DFT results

orthorhombic BaNdGaO4 in No. 19
functional: r²SCAN with HSE06 band edges
p-type limit of E_F − E_V: 1.19 eV
n-type doping limit below the CBM: 1.16 eV

rocksalt magnesium sulfide in No. 225, (100) surface plane, top layer MgS, then MgS
functional: r²SCAN
surface energy: 0.50 J m⁻²

alpha-vanadium(V) oxide, Li at an interstitial site
functional: HSE
remark: further charges may be stable
spectral width of the emission at T = 300 K (h⁺ capture, initial q = 0): 0.66 eV

Ca5GeSe6 in C2/m, (10-1) surface, ending in Ca5GeSe6 over Ca5GeSe6
functional: r²SCAN+rVV10
outward displacement of the outermost Se atoms relative to the slab centre: 0.03 Å
outward displacement of the outermost Ca atoms relative to the slab centre: -0.08 Å
outward displacement of the outermost Ge atoms relative to the slab centre: -0.19 Å

LaRhO3 in Pnma, self-trapped electron
functional: r²SCAN
remark: no self-trapped carrier was found
self-trapping energy: 0.00 eV

monoclinic LaGeS3 in No. 14, (010) surface plane, top layer a half layer of S, then a half layer of S, La, Ge, S, S, Ge, La and 2 S
functional: r²SCAN
outward displacement of the outermost S atoms relative to the slab centre: 0.05 Å

Sr2YSbO6 in P21/c, Zr on Y's site
functional: r²SCAN with HSE06 band edges
remark: further charges may be stable
number of singly occupied orbitals in the +1 charge state: 0.00
number of singly occupied orbitals in the 0 charge state: 1

monoclinic gallium(III) oxide, vacancy–N defect pair (V(O)–N(O))
functional: r²SCAN
metastable donor level (+/0) above E_v: 2.50 eV
metastable acceptor level (0/−) above E_v: 1.99 eV

tetragonal PrFeGe3 in No. 107, (001) surface plane, top layer 2 Ge, then Fe and, on the other side, top layer Ge, then Pr
functional: r²SCAN
average surface energy of the two slab faces: 1.06 J m⁻²
average of the principal surface stresses (mean of both faces, tension positive): 1.3 N/m

monoclinic V2Te2O9 in No. 14, H at an interstitial site
functional: DD-RSH-CAM
donor level (+/0) above E_v: 1.24 eV
donor level (+/0) below E_c: 3.05 eV

cubic palladium hydride in No. 225, (110) surface plane, top layer PdH, then PdH
functional: r²SCAN
scalar surface stress ½ Tr f (positive if tensile): 0.7 N/m

monoclinic C6H8Cl2CuN2 in No. 12, (001) surface plane, top layer 2 H, then 2 H
functional: r²SCAN+rVV10
calculated band gap at the surface: 1.45 eV